amorphous indium gallium zinc oxide with an atomic ratio of In:Ga:Zn = 1:1:2, O atom (neighbours Ga at 1.78 Å (which has 3 O), Zn at 1.90 Å (4 O), In at 2.10 Å (5 O); 2.86 Å from the defect) at an O vacancy (charge +1; the missing O was bonded to 1 In and 2 Ga; nearest metals Ga at 1.8 Å, Ga at 1.8 Å, In at 2.3 Å, Zn at 3.1 Å and Ga at 3.4 Å) by r²SCAN (remark: not checked against measurements; a learned potential made the glass; this form is never the stable one in HSE06) → A<sub>iso</sub>(¹⁷O) -24.9 MHz, smallest-magnitude principal value of the ¹⁷O hyperfine tensor -15.4 MHz, ¹⁷O hyperfine principal value (intermediate in magnitude) -15.7 MHz, largest-magnitude ¹⁷O A-tensor principal component -43.7 MHz
amorphous Ga<sub>2</sub>O<sub>3</sub>, O atom (neighbours Ga at 1.90 Å (which has 4 O), Ga at 1.99 Å (4 O), Ga at 2.08 Å (6 O), Ga at 2.09 Å (5 O); 2.26 Å from the defect) at an O vacancy (charge +1; the missing O was bonded to 3 Ga; nearest metals Ga at 1.7 Å, Ga at 1.9 Å, Ga at 2.0 Å, Ga at 3.1 Å and Ga at 3.4 Å) by HSE06 on r2SCAN geometries (remark: not checked against measurements; a learned potential made the glass; this form is never the stable one in HSE06) → A<sub>iso</sub>(¹⁷O) -148 MHz, smallest-magnitude principal value of the ¹⁷O hyperfine tensor -129 MHz, ¹⁷O hyperfine principal value (intermediate in magnitude) -129 MHz, largest-magnitude ¹⁷O A-tensor principal component -187 MHz
amorphous indium gallium zinc oxide with an atomic ratio of In:Ga:Zn = 2:1:1, O atom (neighbours Zn at 1.96 Å (which has 4 O), In at 2.19 Å (5 O), In at 2.20 Å (6 O), In at 2.23 Å (6 O); 2.37 Å from the defect) at interstitial H (charge 0; as H on metal; nearest metals Zn at 1.7 Å, In at 2.5 Å, Ga at 2.6 Å, In at 2.7 Å and In at 2.7 Å) by LAK on r2SCAN geometries (remark: a learned potential made the glass; this form is never the stable one in HSE06) → A<sub>iso</sub>(¹⁷O) -43.0 MHz, smallest-magnitude principal value of the ¹⁷O hyperfine tensor -13.0 MHz, ¹⁷O hyperfine principal value (intermediate in magnitude) -13.0 MHz, largest-magnitude ¹⁷O A-tensor principal component -103 MHz
amorphous indium gallium zinc oxide with an atomic ratio of In:Ga:Zn = 3:1:1, O atom (neighbours Zn at 2.08 Å (which has 4 O), In at 2.12 Å (5 O), In at 2.16 Å (4 O), In at 2.19 Å (6 O); 2.91 Å from the defect) at an O vacancy (charge +1; the missing O was bonded to 3 In and 1 Ga; nearest metals Ga at 1.7 Å, In at 2.2 Å, In at 2.5 Å, In at 2.9 Å and In at 3.4 Å) by LAK on r2SCAN geometries (remark: not checked against measurements; a learned potential made the glass; this form is never the stable one in HSE06) → A<sub>iso</sub>(¹⁷O) -42.4 MHz, smallest-magnitude principal value of the ¹⁷O hyperfine tensor -31.7 MHz, ¹⁷O hyperfine principal value (intermediate in magnitude) -32.0 MHz, largest-magnitude ¹⁷O A-tensor principal component -63.4 MHz
amorphous InZnO_x (In/Zn = 1/1), O atom (neighbours Zn at 1.95 Å (which has 4 O), Zn at 2.01 Å (4 O), In at 2.23 Å (4 O), In at 2.30 Å (7 O); 2.72 Å from the defect) at an O vacancy (charge +1; the missing O was bonded to 1 In and 3 Zn; nearest metals In at 1.7 Å, Zn at 2.2 Å, Zn at 2.4 Å, Zn at 2.9 Å and Zn at 3.3 Å) by LAK on r2SCAN geometries (remark: not checked against measurements; a learned potential made the glass; it may ionize in a larger cell; this form is never the stable one in HSE06) → A<sub>iso</sub>(¹⁷O) -46.1 MHz, smallest-magnitude principal value of the ¹⁷O hyperfine tensor -35.4 MHz, ¹⁷O hyperfine principal value (intermediate in magnitude) -35.7 MHz, largest-magnitude ¹⁷O A-tensor principal component -67.3 MHz
amorphous InGaZnO<sub>4</sub>, O atom (neighbours Ga at 1.87 Å (which has 4 O), Zn at 1.97 Å (4 O), Zn at 2.18 Å (3 O), In at 2.18 Å (4 O); 2.68 Å from the defect) at an O vacancy holding one H (charge 0; as H on metal; the missing O was bonded to 1 In and 3 Zn; nearest metals Zn at 1.7 Å, Zn at 1.9 Å, Zn at 2.6 Å, In at 2.7 Å and Ga at 3.2 Å) by r²SCAN (remark: not checked against measurements; a learned potential made the glass; this form is never the stable one in HSE06) → A<sub>iso</sub>(¹⁷O) -67.5 MHz, smallest-magnitude principal value of the ¹⁷O hyperfine tensor -56.0 MHz, ¹⁷O hyperfine principal value (intermediate in magnitude) -56.1 MHz, largest-magnitude ¹⁷O A-tensor principal component -90.3 MHz
amorphous indium gallium zinc oxide with an atomic ratio of In:Ga:Zn = 1:1:4, O atom (neighbours Ga at 1.82 Å (which has 3 O), In at 2.07 Å (5 O), Zn at 2.11 Å (4 O); 4.0 Å from the defect) at an O vacancy holding one H (charge 0; as H on metal; the missing O was bonded to 2 Ga and 2 Zn; nearest metals Zn at 1.4 Å, Ga at 1.9 Å, Ga at 2.3 Å, Zn at 2.6 Å and Zn at 3.0 Å) by HSE06 on r2SCAN geometries (remark: not checked against measurements; a learned potential made the glass; this form is never the stable one in HSE06) → A<sub>iso</sub>(¹⁷O) -38.8 MHz, smallest-magnitude principal value of the ¹⁷O hyperfine tensor -15.7 MHz, ¹⁷O hyperfine principal value (intermediate in magnitude) -16.6 MHz, largest-magnitude ¹⁷O A-tensor principal component -84.1 MHz
amorphous InGaO_x (In/Ga = 1/5), O atom (neighbours Ga at 1.87 Å (which has 4 O), Ga at 1.87 Å (4 O), Ga at 1.92 Å (3 O); 3.24 Å from the defect) at an O vacancy (charge +1; the missing O was bonded to 3 Ga; nearest metals Ga at 1.7 Å, Ga at 2.7 Å, Ga at 2.7 Å, Ga at 3.2 Å and Ga at 3.3 Å) by r²SCAN (remark: not checked against measurements; a learned potential made the glass; this form is never the stable one in HSE06) → A<sub>iso</sub>(¹⁷O) -66.8 MHz, smallest-magnitude principal value of the ¹⁷O hyperfine tensor -58.6 MHz, ¹⁷O hyperfine principal value (intermediate in magnitude) -58.8 MHz, largest-magnitude ¹⁷O A-tensor principal component -83.2 MHz
amorphous indium gallium zinc oxide with an atomic ratio of In:Ga:Zn = 2:3:1, O atom (neighbours Ga at 1.86 Å (which has 4 O), Ga at 1.91 Å (3 O), In at 2.09 Å (6 O); 3.94 Å from the defect) at an O vacancy holding one H (charge 0; as H on metal; the missing O was bonded to 1 In, 1 Ga and 1 Zn; nearest metals In at 1.9 Å, Zn at 2.1 Å, Ga at 2.3 Å, In at 3.3 Å and In at 3.4 Å) by LAK on r2SCAN geometries (remark: not checked against measurements; a learned potential made the glass; it may ionize in a larger cell; this form is never the stable one in HSE06) → A<sub>iso</sub>(¹⁷O) -58.5 MHz, smallest-magnitude principal value of the ¹⁷O hyperfine tensor -49.8 MHz, ¹⁷O hyperfine principal value (intermediate in magnitude) -50.0 MHz, largest-magnitude ¹⁷O A-tensor principal component -75.6 MHz
amorphous GaZnO_x (Ga/Zn = 1/1), O atom (neighbours Ga at 1.85 Å (which has 4 O), Zn at 1.87 Å (4 O), Zn at 1.94 Å (4 O); 2.51 Å from the defect) at interstitial H (charge 0; as H on metal; nearest metals Zn at 1.8 Å, Zn at 1.9 Å, Zn at 3.0 Å, Ga at 3.2 Å and Zn at 3.3 Å) by LAK on r2SCAN geometries (remark: a learned potential made the glass; the structure isn't a minimum in HSE06; this form is never the stable one in HSE06) → A<sub>iso</sub>(¹⁷O) -32.8 MHz, smallest-magnitude principal value of the ¹⁷O hyperfine tensor -13.4 MHz, ¹⁷O hyperfine principal value (intermediate in magnitude) -13.7 MHz, largest-magnitude ¹⁷O A-tensor principal component -71.3 MHz
amorphous GaZnO_x (Ga/Zn = 2/1), O atom (neighbours Ga at 1.82 Å (which has 4 O), Ga at 1.89 Å (3 O), Zn at 1.99 Å (4 O); 2.87 Å from the defect) at an O vacancy holding one H (charge 0; as H on metal; the missing O was bonded to 2 Ga and 1 Zn; nearest metals Ga at 1.8 Å, Ga at 2.1 Å, Zn at 2.4 Å, Ga at 3.6 Å and Ga at 3.6 Å) by LAK on r2SCAN geometries (remark: not checked against measurements; a learned potential made the glass; it may ionize in a larger cell; this form is never the stable one in HSE06) → A<sub>iso</sub>(¹⁷O) -126 MHz, smallest-magnitude principal value of the ¹⁷O hyperfine tensor -118 MHz, ¹⁷O hyperfine principal value (intermediate in magnitude) -119 MHz, largest-magnitude ¹⁷O A-tensor principal component -141 MHz
amorphous indium gallium zinc oxide with an atomic ratio of In:Ga:Zn = 4:1:1, O atom (neighbours Ga at 1.87 Å (which has 4 O), Ga at 1.88 Å (3 O), In at 2.15 Å (5 O); 3.97 Å from the defect) at an O vacancy holding one H (charge 0; as H on metal; the missing O was bonded to 3 In and 1 Ga; nearest metals In at 2.1 Å, In at 2.4 Å, Ga at 2.6 Å, In at 3.0 Å and In at 3.0 Å) by r²SCAN (remark: not checked against measurements; a learned potential made the glass; this form is never the stable one in HSE06) → A<sub>iso</sub>(¹⁷O) -45.4 MHz, smallest-magnitude principal value of the ¹⁷O hyperfine tensor -34.1 MHz, ¹⁷O hyperfine principal value (intermediate in magnitude) -34.6 MHz, largest-magnitude ¹⁷O A-tensor principal component -67.6 MHz
amorphous In-Ga-Zn oxide (In:Ga:Zn = 1:4:1), O atom (neighbours Ga at 1.85 Å (which has 5 O), Ga at 2.03 Å (4 O), Zn at 2.04 Å (5 O), In at 2.15 Å (6 O); 2.8 Å from the defect) at an O vacancy (charge +1; the missing O was bonded to 2 Ga; nearest metals Ga at 1.9 Å, Ga at 2.4 Å, Zn at 2.7 Å, Ga at 2.9 Å and Zn at 3.0 Å) by HSE06 on r2SCAN geometries (remark: not checked against measurements; a learned potential made the glass; this form is never the stable one in HSE06) → A<sub>iso</sub>(¹⁷O) -78.2 MHz, smallest-magnitude principal value of the ¹⁷O hyperfine tensor -69.1 MHz, ¹⁷O hyperfine principal value (intermediate in magnitude) -69.1 MHz, largest-magnitude ¹⁷O A-tensor principal component -96.5 MHz
amorphous InZnO_x (In/Zn = 1/2), O atom (neighbours Zn at 1.90 Å (which has 4 O), Zn at 1.95 Å (4 O), In at 2.08 Å (4 O); 2.97 Å from the defect) at an O vacancy (charge +1; the missing O was bonded to 1 In and 2 Zn; nearest metals Zn at 1.9 Å, In at 2.0 Å, Zn at 2.9 Å, Zn at 3.3 Å and Zn at 3.4 Å) by LAK on r2SCAN geometries (remark: not checked against measurements; a learned potential made the glass; it may ionize in a larger cell; this form is never the stable one in HSE06) → A<sub>iso</sub>(¹⁷O) -106 MHz, smallest-magnitude principal value of the ¹⁷O hyperfine tensor -91.0 MHz, ¹⁷O hyperfine principal value (intermediate in magnitude) -92.0 MHz, largest-magnitude ¹⁷O A-tensor principal component -135 MHz
amorphous In-Ga-Zn oxide (In:Ga:Zn = 5:1:6), O atom (neighbours Ga at 1.82 Å (which has 3 O), Zn at 1.94 Å (4 O), Zn at 1.96 Å (4 O); 3.13 Å from the defect) at an O vacancy holding one H (charge 0; as H on metal; the missing O was bonded to 3 In and 1 Ga; nearest metals In at 2.2 Å, Ga at 2.5 Å, In at 2.7 Å, In at 2.9 Å and Zn at 3.4 Å) by LAK on r2SCAN geometries (remark: not checked against measurements; a learned potential made the glass; it may ionize in a larger cell; this form is never the stable one in HSE06) → A<sub>iso</sub>(¹⁷O) -69.3 MHz, smallest-magnitude principal value of the ¹⁷O hyperfine tensor -56.1 MHz, ¹⁷O hyperfine principal value (intermediate in magnitude) -56.8 MHz, largest-magnitude ¹⁷O A-tensor principal component -95.0 MHz
amorphous GaZnO_x (Ga/Zn = 5/1), O atom (neighbours Ga at 1.84 Å (which has 4 O), Ga at 1.87 Å (2 O), Ga at 1.89 Å (4 O); 2.82 Å from the defect) at an O vacancy holding one H (charge 0; as H on metal; the missing O was bonded to 3 Ga; nearest metals Ga at 1.6 Å, Ga at 1.8 Å, Ga at 2.3 Å, Ga at 3.4 Å and Ga at 3.5 Å) by r²SCAN (remark: not checked against measurements; a learned potential made the glass; this form is never the stable one in HSE06) → A<sub>iso</sub>(¹⁷O) -49.1 MHz, smallest-magnitude principal value of the ¹⁷O hyperfine tensor -42.2 MHz, ¹⁷O hyperfine principal value (intermediate in magnitude) -42.6 MHz, largest-magnitude ¹⁷O A-tensor principal component -62.6 MHz
amorphous indium gallium zinc oxide with an atomic ratio of In:Ga:Zn = 1:3:6, O atom (neighbours Zn at 1.96 Å (which has 3 O), Zn at 1.99 Å (4 O), Zn at 2.03 Å (4 O), Zn at 2.28 Å (5 O); 6.05 Å from the defect) at an O vacancy holding one H (charge 0; as H on metal; the missing O was bonded to 1 In and 2 Zn; nearest metals Zn at 1.8 Å, In at 2.2 Å, Zn at 2.5 Å, Zn at 2.8 Å and Zn at 3.0 Å) by r²SCAN (remark: not checked against measurements; a learned potential made the glass; it may ionize in a larger cell; this form is never the stable one in HSE06) → A<sub>iso</sub>(¹⁷O) -45.6 MHz, smallest-magnitude principal value of the ¹⁷O hyperfine tensor -39.3 MHz, ¹⁷O hyperfine principal value (intermediate in magnitude) -39.6 MHz, largest-magnitude ¹⁷O A-tensor principal component -57.8 MHz
amorphous indium gallium zinc oxide with an atomic ratio of In:Ga:Zn = 1:3:2, O atom (neighbours Ga at 1.81 Å (which has 3 O), In at 2.07 Å (5 O), In at 2.17 Å (6 O); 2.75 Å from the defect) at an O vacancy (charge +1; the missing O was bonded to 2 Ga and 1 Zn; nearest metals Ga at 1.7 Å, Ga at 1.8 Å, Zn at 2.0 Å, Ga at 2.7 Å and Zn at 3.4 Å) by LAK on r2SCAN geometries (remark: not checked against measurements; a learned potential made the glass; this form is never the stable one in HSE06) → A<sub>iso</sub>(¹⁷O) -31.5 MHz, smallest-magnitude principal value of the ¹⁷O hyperfine tensor -22.3 MHz, ¹⁷O hyperfine principal value (intermediate in magnitude) -23.2 MHz, largest-magnitude ¹⁷O A-tensor principal component -49.0 MHz
amorphous Ga-Zn oxide (Ga:Zn = 1:2), O atom (neighbours Ga at 1.83 Å (which has 4 O), Ga at 1.87 Å (3 O), Zn at 2.07 Å (5 O); 3.2 Å from the defect) at an O vacancy (charge +1; the missing O was bonded to 2 Ga and 2 Zn; nearest metals Zn at 1.7 Å, Ga at 1.8 Å, Ga at 2.2 Å, Zn at 2.9 Å and Ga at 3.6 Å) by LAK on r2SCAN geometries (remark: not checked against measurements; a learned potential made the glass; this form is never the stable one in HSE06) → A<sub>iso</sub>(¹⁷O) -41.9 MHz, smallest-magnitude principal value of the ¹⁷O hyperfine tensor -29.4 MHz, ¹⁷O hyperfine principal value (intermediate in magnitude) -29.7 MHz, largest-magnitude ¹⁷O A-tensor principal component -66.6 MHz
amorphous InGaO_x (In/Ga = 1/1), O atom (neighbours Ga at 1.83 Å (which has 4 O), Ga at 1.92 Å (3 O), In at 2.14 Å (4 O); 2.86 Å from the defect) at an O vacancy (charge +1; the missing O was bonded to 3 Ga; nearest metals Ga at 1.9 Å, Ga at 2.2 Å, Ga at 2.2 Å, Ga at 3.3 Å and In at 3.3 Å) by r²SCAN (remark: not checked against measurements; a learned potential made the glass; it may ionize in a larger cell; this form is never the stable one in HSE06) → A<sub>iso</sub>(¹⁷O) -83.0 MHz, smallest-magnitude principal value of the ¹⁷O hyperfine tensor -76.0 MHz, ¹⁷O hyperfine principal value (intermediate in magnitude) -76.0 MHz, largest-magnitude ¹⁷O A-tensor principal component -97.0 MHz
amorphous In-Ga oxide (In:Ga = 1:2), O atom (neighbours Ga at 1.81 Å (which has 4 O), In at 1.98 Å (4 O); 2.3 Å from the defect) at an O vacancy (charge +1; the missing O was bonded to 2 In and 1 Ga; nearest metals Ga at 1.9 Å, In at 2.1 Å, In at 2.7 Å, Ga at 3.5 Å and Ga at 3.5 Å) by HSE06 on r2SCAN geometries (remark: not checked against measurements; a learned potential made the glass; this form is never the stable one in HSE06) → A<sub>iso</sub>(¹⁷O) -24.4 MHz, smallest-magnitude principal value of the ¹⁷O hyperfine tensor -17.9 MHz, ¹⁷O hyperfine principal value (intermediate in magnitude) -18.1 MHz, largest-magnitude ¹⁷O A-tensor principal component -37.2 MHz
amorphous indium gallium zinc oxide with an atomic ratio of In:Ga:Zn = 3:2:1, O atom (neighbours Zn at 2.01 Å (which has 4 O), In at 2.14 Å (6 O), In at 2.16 Å (5 O), Ga at 2.32 Å (4 O); 2.41 Å from the defect) at an O vacancy (charge +1; the missing O was bonded to 1 In, 1 Ga and 2 Zn; nearest metals Ga at 1.9 Å, Zn at 2.2 Å, Zn at 2.2 Å, In at 2.4 Å and In at 3.5 Å) by LAK on r2SCAN geometries (remark: not checked against measurements; a learned potential made the glass; it may ionize in a larger cell; this form is never the stable one in HSE06) → A<sub>iso</sub>(¹⁷O) -85.0 MHz, smallest-magnitude principal value of the ¹⁷O hyperfine tensor -70.0 MHz, ¹⁷O hyperfine principal value (intermediate in magnitude) -71.0 MHz, largest-magnitude ¹⁷O A-tensor principal component -116 MHz